With r²SCAN+rVV10, we obtain for C15H10BF2N3O2 (space group P-1) an electron effective mass m_n* (density of states) of 3.9 m₀, a 300 K effective density of conduction-band states N_C of 2e+20 cm^-3, an energy offset of the second conduction band from the first of 0.02 eV, an effective mass (holes) of 6.7 m₀, a m_dh* of 8.9 m₀ and a 300 K effective density of valence-band states N_V of 6.7e+20 cm^-3. Calculations on BaIn2PaCl8 (space group Pmmm) with r²SCAN+rVV10 yield an electron effective mass m_n* (density of states) of 14 m₀, a 300 K effective density of conduction-band states N_C of 1.3e+21 cm^-3, an energy distance to the next-lowest conduction band with the same spin orientation of 0.06 eV, an effective mass (holes) of 47 m₀, a m_dh* of 15 m₀ and a 300 K effective density of valence-band states N_V of 1.5e+21 cm^-3. Calculations on C14H10O8 (space group C2/c) with r²SCAN+rVV10 yield an electron effective mass m_n* (density of states) of 11 m₀, a 300 K effective density of conduction-band states N_C of 9.1e+20 cm^-3, an energy offset of the second conduction band from the first of 0.00 eV, an effective mass (holes) of 2.8 m₀, a m_dh* of 5.6 m₀ and a 300 K effective density of valence-band states N_V of 3.4e+20 cm^-3. Calculations on CaB2S3O13 (space group P21/m) with r2SCAN yield an electron effective mass m_n* (density of states) of 0.63 m₀, a 300 K effective density of conduction-band states N_C of 1.3e+19 cm^-3, an energy offset of the second conduction band from the first of 0.27 eV, an effective mass (holes) of 9.8 m₀, a m_dh* of 10 m₀ and a 300 K effective density of valence-band states N_V of 8.3e+20 cm^-3. Calculations on ZrH2Se (space group R3m) with r2SCAN yield an electron effective mass m_n* (density of states) of 2.8 m₀, a 300 K effective density of conduction-band states N_C of 1.2e+20 cm^-3, an energy offset of the second conduction band from the first of 0.00 eV, an effective mass (holes) of 0.60 m₀, a m_dh* of 1.3 m₀ and a 300 K effective density of valence-band states N_V of 3.8e+19 cm^-3. With r²SCAN+U, we obtain for Mn2CrSbO6 (space group P21/c) an electron effective mass m_n* (density of states) of 1.4 m₀, a 300 K effective density of conduction-band states N_C of 4.3e+19 cm^-3, an energy distance to the next-lowest conduction band with the same spin orientation of 0.00 eV, an effective mass (holes) of 3.7 m₀, a m_dh* of 5.4 m₀ and a 300 K effective density of valence-band states N_V of 3.2e+20 cm^-3. With r²SCAN+rVV10, we obtain for C14H34B18CoOS4 (space group P1) an electron effective mass m_n* (density of states) of 5.0 m₀, a 300 K effective density of conduction-band states N_C of 2.8e+20 cm^-3, an energy distance to the next-lowest conduction band with the same spin orientation of 1.48 eV, a separation between the spin-up and spin-down conduction band minima of 1.57 eV, an effective mass (holes) of 5.1 m₀ and a m_dh* of 4.4 m₀. Calculations on HoWO4Br (space group P-1) with r2SCAN yield an electron effective mass m_n* (density of states) of 1.6 m₀, a 300 K effective density of conduction-band states N_C of 5.3e+19 cm^-3, an energy offset of the second conduction band from the first of 0.14 eV, an effective mass (holes) of 1.2 m₀, a m_dh* of 5.8 m₀ and a 300 K effective density of valence-band states N_V of 3.5e+20 cm^-3. Calculations on ordered Ba3BiSb0.5As0.5 (space group P21/c) with r²SCAN+rVV10 yield an electron effective mass m_n* (density of states) of 0.21 m₀, a 300 K effective density of conduction-band states N_C of 2.4e+18 cm^-3, an energy offset of the second conduction band from the first of 0.57 eV, an effective mass (holes) of 3.3 m₀, a m_dh* of 6.5 m₀ and a 300 K effective density of valence-band states N_V of 4.2e+20 cm^-3. Calculations on Li2SnTeO6 (space group Pnn2) with r2SCAN yield an electron effective mass m_n* (density of states) of 0.46 m₀, a 300 K effective density of conduction-band states N_C of 7.7e+18 cm^-3, an energy offset of the second conduction band from the first of 1.59 eV, an effective mass (holes) of 2.8 m₀, a m_dh* of 3.8 m₀ and a 300 K effective density of valence-band states N_V of 1.8e+20 cm^-3. Calculations on Sr2PdSnO6 (space group P21/c) with r2SCAN yield an electron effective mass m_n* (density of states) of 2.3 m₀, a 300 K effective density of conduction-band states N_C of 8.6e+19 cm^-3, an energy offset of the second conduction band from the first of 0.00 eV, an effective mass (holes) of 2.5 m₀, a m_dh* of 4.5 m₀ and a 300 K effective density of valence-band states N_V of 2.4e+20 cm^-3. With r²SCAN+rVV10, we obtain for K2Ag2MgCl6 (space group R-3m) an electron effective mass m_n* (density of states) of 0.41 m₀, a 300 K effective density of conduction-band states N_C of 6.5e+18 cm^-3, an energy offset of the second conduction band from the first of 1.04 eV, an effective mass (holes) of 2.8 m₀, a m_dh* of 10 m₀ and a 300 K effective density of valence-band states N_V of 8.2e+20 cm^-3.